{"formula": "YRu2Sb2", "sg": "I4/mmm", "xc": "r2SCAN meta-GGA", "total DOS at the Fermi energy calculated with SOC [per eV per atom]": 0.44}